[GGA-PBEsol] Y3Ga2N5 in C2/m, lattice fixed to that of Sc3Ga2N5: calculated smallest direct gap = 0.701 eV